crystal & case & method & remark & ΔE_seg (free surface) for a solute moving from a bulk Rh substitutional site onto the TiN fracture surface, negative if bound [eV] \\
\hline
Al at the coincidence interface of Rh(111) with TiN(001) & one solute atom per 1.00 nm², matched at 16:11 surface cells, rotated by 4.3°, TiN strained by 2.4% and -0.8% & r²SCAN & not checked against measurements; an idealized interface, with no sites tried inside the TiN; the host has moments that may be an artifact & 3.06 \\